Simulation summary

AsSe2 (space group No. 4) was studied in r2SCAN meta-GGA, where its theoretical bandgap equals 1.08 eV.